Relaxed structures from a DFT study of these cases:
- the reaction C4H9S* → C4H9* + S* at a full inhibitor layer of butanethiol (bound by BuSH → C4H9S* + ½ H2; 5.0 per nm²) on Mo(110), with half a layer of O in threefold hollows (2×1)
- the reaction C4H9S* → C4H8 + S* + H* at a full inhibitor layer of butanethiol (bound by BuSH → C4H9S* + ½ H2; 5.0 per nm²) on Mo(110), with half a layer of O in threefold hollows (2×1)

They can include metastable forms and reference structures, such as a clean host or a free molecule. Learned potentials proposed many of the starting structures, and made any amorphous part.

A slab (C36H81Mo104O13S9), relaxed in r2SCAN+rVV10 with the first 52 atoms held:
243
Lattice="13.7045 0 0 -5.4097 13.2607 0 0 0 30" pbc="T T F"
Mo 2.164 0.51 6
Mo 9.016 0.51 6
Mo -0.361 1.53 6
Mo 6.492 1.53 6
Mo 3.967 2.55 6
Mo 10.819 2.55 6
Mo 1.443 3.57 6
Mo 8.295 3.57 6
Mo -1.082 4.59 6
Mo 5.77 4.59 6
Mo 3.246 5.61 6
Mo 10.098 5.61 6
Mo 0.721 6.63 6
Mo 7.573 6.63 6
Mo -1.803 7.65 6
Mo 5.049 7.65 6
Mo 2.525 8.671 6
Mo 9.377 8.671 6
Mo 0 9.691 6
Mo 6.852 9.691 6
Mo -2.525 10.711 6
Mo 4.328 10.711 6
Mo 1.803 11.731 6
Mo 8.655 11.731 6
Mo -0.721 12.751 6
Mo 6.131 12.751 6
Mo 0 0 8.223
Mo 6.852 0 8.223
Mo 4.328 1.02 8.223
Mo 11.18 1.02 8.223
Mo 1.803 2.04 8.223
Mo 8.655 2.04 8.223
Mo -0.721 3.06 8.223
Mo 6.131 3.06 8.223
Mo 3.606 4.08 8.223
Mo 10.459 4.08 8.223
Mo 1.082 5.1 8.223
Mo 7.934 5.1 8.223
Mo -1.443 6.12 8.223
Mo 5.41 6.12 8.223
Mo 2.885 7.14 8.223
Mo 9.737 7.14 8.223
Mo 0.361 8.161 8.223
Mo 7.213 8.161 8.223
Mo -2.164 9.181 8.223
Mo 4.688 9.181 8.223
Mo 2.164 10.201 8.223
Mo 9.016 10.201 8.223
Mo -0.361 11.221 8.223
Mo 6.492 11.221 8.223
Mo -2.885 12.241 8.223
Mo 3.967 12.241 8.223
Mo 2.194 0.503 10.421
Mo -0.35 1.53 10.415
Mo 1.467 3.549 10.439
Mo 8.319 3.565 10.422
Mo 5.775 4.581 10.406
Mo 3.274 5.614 10.416
Mo 0.729 6.624 10.43
Mo 5.078 7.644 10.417
Mo 6.879 9.691 10.437
Mo 4.339 10.701 10.429
Mo 8.686 11.73 10.435
Mo 9.028 0.506 10.47
Mo 6.504 1.54 10.459
Mo 3.985 2.554 10.458
Mo 10.825 2.559 10.464
Mo -1.058 4.59 10.486
Mo 10.14 5.626 10.483
Mo 7.577 6.616 10.458
Mo -1.799 7.637 10.453
Mo 2.562 8.669 10.482
Mo 9.383 8.675 10.451
Mo 0.026 9.69 10.483
Mo -2.528 10.72 10.452
Mo 1.801 11.719 10.452
Mo -0.714 12.755 10.461
Mo 6.167 12.761 10.486
Mo 1.791 2.071 12.607
Mo 6.265 3.057 12.643
Mo 3.705 4.088 12.637
Mo 7.887 5.107 12.613
Mo 9.773 7.105 12.632
Mo 2.897 7.199 12.632
Mo 0.415 8.256 12.61
Mo 6.504 11.263 12.646
Mo 3.998 12.32 12.601
Mo 0.167 0.037 12.655
Mo 11.328 1.075 12.692
Mo 8.72 2.067 12.719
Mo -0.714 3.153 12.679
Mo 1.27 5.155 12.668
Mo 5.387 6.114 12.68
Mo 7.268 8.187 12.728
Mo -2.183 9.147 12.715
Mo 4.867 9.212 12.671
Mo 8.982 10.185 12.748
Mo -0.322 11.191 12.658
Mo -2.832 12.252 12.732
Mo 1.446 13.241 12.723
Mo 4.306 1.014 12.754
Mo 10.433 4.081 12.761
Mo -1.228 6.168 12.852
Mo 2.382 10.294 12.868
O 8.489 0.396 13.827
O 5.984 1.483 13.842
O 3.317 2.482 13.813
O 0.965 3.48 13.787
O 9.397 5.501 13.835
O 7.009 6.503 13.812
O 4.495 7.543 13.821
O 1.962 8.521 13.842
O -0.579 9.556 13.83
O 8.083 11.678 13.844
O 5.56 12.653 13.785
O -1.643 4.472 13.893
O -3.098 10.618 13.863
S -2.432 7.491 14.423
S 12.938 1.321 14.547
S 5.13 4.521 14.549
S 1.16 11.602 14.46
S 0.518 6.244 14.72
S 4.104 10.332 14.723
S 9.839 2.743 14.769
S 8.406 8.857 14.759
S -1.727 12.98 14.78
H 8.19 4.386 15.417
H 2.154 1.456 15.506
H 6.818 10.517 15.586
H 3.448 5.622 15.847
H 11.233 0.235 15.869
C 2.461 0.491 15.914
C 8.594 3.497 15.903
H 3.225 3.852 15.869
H 0.615 4.156 15.914
H 4.266 8.264 15.914
H 2.612 8.854 15.929
H -3.819 13.09 15.948
H 7.791 2.764 16.023
C 3.953 4.66 15.975
H -0.99 4.86 16.007
C 7.362 9.679 16.024
C 12.252 0.555 16.085
C 0.074 5.09 16.084
C 3.651 9.154 16.07
C -2.594 7.501 16.239
C 0.878 11.571 16.27
H 7.458 12.928 16.262
H 6.292 0.44 16.394
H 10.037 7.495 16.425
H 6.642 8.923 16.354
H -2.369 9.624 16.425
H -0.198 11.45 16.405
H -0.858 8.739 16.513
H -2.159 6.56 16.585
H 1.395 10.682 16.636
H 2.464 12.981 16.621
H 7.804 6.158 16.786
C -1.906 8.716 16.832
H 8.907 10.942 16.804
H 11.763 2.457 16.928
C 1.403 12.863 16.872
H 10.141 4.449 17.052
H 4.01 1.256 17.189
C 12.325 1.563 17.215
C 9.252 3.832 17.234
H 5.54 5.333 17.241
C 8.269 10.123 17.161
C 3.104 0.642 17.282
H 5.238 3.606 17.324
C 4.743 4.584 17.268
H -0.344 1.884 17.365
C 0.449 5.752 17.399
H 1.531 5.905 17.434
H 8.947 9.302 17.422
C 3.905 9.787 17.426
H 0.006 6.753 17.454
H 4.931 10.16 17.479
H 3.262 10.663 17.567
H -1.975 12.92 17.639
H 9.604 2.905 17.696
C 8.086 6.026 17.835
H 1.877 2.264 17.96
H 9.002 6.596 18.007
H 7.349 4.03 18.215
C 8.306 4.559 18.194
H 6.782 11.324 18.151
H 10.734 0.657 18.343
C 2.17 1.266 18.309
H 1.244 0.682 18.361
H 3.41 5.781 18.449
H 4.378 7.959 18.447
H 2.668 8.347 18.447
C -1.998 8.699 18.356
C 7.507 10.545 18.409
C 1.207 12.916 18.384
C 11.765 0.992 18.515
H 6.445 1.806 18.511
H 0.413 3.923 18.53
H 3.081 4.063 18.541
C 3.891 4.801 18.513
H 7.304 6.476 18.452
H -1.088 4.816 18.574
C 0.002 4.936 18.606
C 3.668 8.788 18.555
H -1.77 10.832 18.642
H 0.155 12.727 18.623
H 8.088 1.213 18.737
H -1.552 7.773 18.736
H -3.051 8.671 18.657
H -0.254 9.934 18.724
H 12.332 0.098 18.792
H 6.922 9.692 18.773
H 1.779 12.11 18.859
C 7.037 1.002 18.955
C -1.314 9.901 18.99
H 8.709 4.494 19.21
H -4.672 11.889 19.165
H 11.241 2.892 19.428
C 8.435 11.04 19.511
C 2.802 1.355 19.69
H 3.746 1.905 19.652
C 11.806 1.988 19.667
C 4.713 4.725 19.793
H 5.473 5.51 19.814
H 9.132 10.256 19.817
H -0.871 2.291 19.883
H 5.232 3.767 19.874
C 0.42 5.564 19.929
C 3.809 9.415 19.936
H 6.903 1.046 20.038
H 1.508 5.638 19.999
H 0.016 6.575 20.03
H 3.019 0.357 20.082
H -1.387 9.88 20.08
H 4.8 9.857 20.065
H 3.073 10.21 20.079
H 2.149 1.861 20.404
H 7.881 11.36 20.396
H 11.384 1.56 20.578
H 4.087 4.841 20.68
H 3.663 8.679 20.729
H 0.068 4.978 20.78

A slab (C32H73Mo104O13S9), relaxed in r2SCAN+rVV10 with the first 52 atoms held:
231
Lattice="13.7045 0 0 -5.4097 13.2607 0 0 0 30" pbc="T T F"
Mo 2.164 0.51 6
Mo 9.016 0.51 6
Mo -0.361 1.53 6
Mo 6.492 1.53 6
Mo 3.967 2.55 6
Mo 10.819 2.55 6
Mo 1.443 3.57 6
Mo 8.295 3.57 6
Mo -1.082 4.59 6
Mo 5.77 4.59 6
Mo 3.246 5.61 6
Mo 10.098 5.61 6
Mo 0.721 6.63 6
Mo 7.573 6.63 6
Mo -1.803 7.65 6
Mo 5.049 7.65 6
Mo 2.525 8.671 6
Mo 9.377 8.671 6
Mo 0 9.691 6
Mo 6.852 9.691 6
Mo -2.525 10.711 6
Mo 4.328 10.711 6
Mo 1.803 11.731 6
Mo 8.655 11.731 6
Mo -0.721 12.751 6
Mo 6.131 12.751 6
Mo 0 0 8.223
Mo 6.852 0 8.223
Mo 4.328 1.02 8.223
Mo 11.18 1.02 8.223
Mo 1.803 2.04 8.223
Mo 8.655 2.04 8.223
Mo -0.721 3.06 8.223
Mo 6.131 3.06 8.223
Mo 3.606 4.08 8.223
Mo 10.459 4.08 8.223
Mo 1.082 5.1 8.223
Mo 7.934 5.1 8.223
Mo -1.443 6.12 8.223
Mo 5.41 6.12 8.223
Mo 2.885 7.14 8.223
Mo 9.737 7.14 8.223
Mo 0.361 8.161 8.223
Mo 7.213 8.161 8.223
Mo -2.164 9.181 8.223
Mo 4.688 9.181 8.223
Mo 2.164 10.201 8.223
Mo 9.016 10.201 8.223
Mo -0.361 11.221 8.223
Mo 6.492 11.221 8.223
Mo -2.885 12.241 8.223
Mo 3.967 12.241 8.223
Mo 2.195 0.502 10.422
Mo -0.357 1.53 10.426
Mo 6.489 1.528 10.425
Mo 1.476 3.552 10.436
Mo 8.314 3.565 10.418
Mo 5.779 4.582 10.401
Mo 3.271 5.612 10.411
Mo 0.726 6.626 10.432
Mo -1.8 7.632 10.448
Mo 5.082 7.64 10.435
Mo 6.886 9.684 10.438
Mo 4.342 10.706 10.435
Mo 1.808 11.714 10.45
Mo 8.686 11.727 10.432
Mo 9.044 0.509 10.479
Mo 10.828 2.545 10.471
Mo 3.997 2.557 10.466
Mo -1.049 4.588 10.49
Mo 10.138 5.624 10.476
Mo 7.587 6.606 10.465
Mo 2.568 8.671 10.476
Mo 9.38 8.668 10.463
Mo 0.023 9.69 10.48
Mo -2.534 10.717 10.45
Mo -0.717 12.754 10.455
Mo 6.171 12.751 10.484
Mo 1.8 2.071 12.607
Mo 3.721 4.111 12.644
Mo 7.874 5.098 12.606
Mo 5.397 6.144 12.648
Mo 9.792 7.102 12.61
Mo 2.899 7.213 12.628
Mo 0.414 8.258 12.597
Mo 6.501 11.31 12.647
Mo 4.018 12.344 12.616
Mo 0.161 0.048 12.655
Mo 4.304 1.006 12.746
Mo 8.662 2.043 12.656
Mo 6.271 3.067 12.669
Mo -0.662 3.185 12.661
Mo 10.504 4.085 12.729
Mo 1.297 5.181 12.668
Mo 7.269 8.217 12.737
Mo -2.196 9.124 12.715
Mo 4.867 9.251 12.684
Mo -0.347 11.194 12.652
Mo -2.816 12.246 12.731
Mo 1.421 13.232 12.714
Mo 11.357 1.161 12.824
Mo 8.972 10.194 12.758
Mo -1.25 6.169 12.879
Mo 2.391 10.314 12.869
O 8.445 0.393 13.811
O 5.968 1.471 13.847
O 3.327 2.49 13.798
O 0.997 3.497 13.782
O 7.014 6.5 13.793
O 4.511 7.547 13.799
O 1.96 8.539 13.825
O -0.587 9.549 13.814
O 8.098 11.695 13.848
O 5.563 12.654 13.834
O -1.616 4.459 13.917
O -3.099 10.614 13.862
O 9.362 5.412 13.992
S 1.15 11.607 14.447
S 10.073 2.495 14.474
S 5.266 4.398 14.544
S -2.448 7.505 14.461
S 13.051 1.31 14.606
S 0.528 6.26 14.716
S 8.386 8.875 14.788
S 4.081 10.328 14.757
S -1.709 12.967 14.787
H 9.23 5.407 14.947
H 2.265 1.462 15.616
H 6.848 10.593 15.584
H 4.043 8.189 15.847
H -3.887 13.118 15.783
H 11.456 0.003 15.871
C 2.445 0.426 15.915
H 3.342 3.881 15.91
H 0.606 4.134 15.858
H 2.464 8.949 15.899
C 7.345 9.731 16.031
C 12.387 0.506 16.134
H 4.633 2.677 16.067
C 4.417 3.748 16.051
H -0.924 4.949 16.14
C 0.156 5.1 16.099
C 3.529 9.131 16.051
H 6.527 0.644 16.19
C -2.505 7.597 16.294
H 6.585 9.006 16.334
C 1.017 11.771 16.266
H -0.684 8.726 16.439
H -2.136 9.709 16.411
H 7.715 13.009 16.417
H 2.674 13.137 16.392
H -0.05 11.709 16.487
H -2.097 6.647 16.648
H 10.141 7.663 16.554
H 1.527 10.899 16.678
C 1.628 13.088 16.711
H 11.504 2.323 16.84
C -1.712 8.783 16.815
H 8.909 10.936 16.866
C 12.205 1.566 17.206
H 4.732 5.551 17.174
C 8.233 10.137 17.197
C 2.947 0.331 17.347
H 6.031 4.381 17.321
C 4.94 4.478 17.273
H 1.81 5.797 17.286
H 3.946 0.779 17.417
H -0.552 2.085 17.385
C 0.718 5.719 17.369
C 3.821 9.649 17.447
H 0.357 6.75 17.467
H 8.876 9.295 17.479
H 4.895 9.802 17.582
H 3.36 10.632 17.599
H -2.348 12.536 17.623
H 1.922 2.076 18.051
H 6.744 11.374 18.141
C 6.934 0.018 18.222
H 1.003 0.598 18.223
H 6.878 2.181 18.167
H 10.755 0.427 18.315
C 2.008 1.02 18.329
H 8.497 1.516 18.342
H 2.239 8.474 18.312
C -1.721 8.795 18.342
H 3.807 7.706 18.368
C 7.442 10.579 18.422
C 11.681 0.98 18.513
H 0.72 3.916 18.55
H 3.23 4.049 18.506
C 3.302 8.67 18.498
H 0.481 13.163 18.537
C 7.456 1.385 18.645
H 4.521 2.871 18.632
C 4.32 3.946 18.56
C 0.352 4.945 18.629
H 0.198 9.769 18.612
H -1.171 10.879 18.6
H -0.739 4.868 18.702
H -1.386 7.819 18.713
H -2.751 8.917 18.697
H 2.087 12.488 18.734
H 6.827 9.741 18.769
H 12.398 0.247 18.9
C -0.841 9.89 18.93
H 10.72 2.798 19.202
H -4.724 11.876 19.224
C 11.433 2.053 19.565
C 8.347 11.049 19.552
H 7.397 1.526 19.726
C 2.469 0.896 19.775
H 12.36 2.577 19.812
C 4.849 4.652 19.8
H 2.003 5.675 19.832
H 4.649 5.727 19.754
H 3.456 1.342 19.914
H 5.93 4.522 19.89
C 0.913 5.602 19.884
C 3.493 9.172 19.922
H 9.008 10.244 19.885
H 0.525 6.618 19.998
H -0.862 9.878 20.021
H 4.548 9.359 20.135
H 2.954 10.11 20.08
H -2.871 13.108 20.076
H 7.774 11.389 20.417
H 1.778 1.394 20.459
H 11.032 1.628 20.487
H 4.387 4.266 20.71
H 3.126 8.449 20.654
H 0.657 5.042 20.785
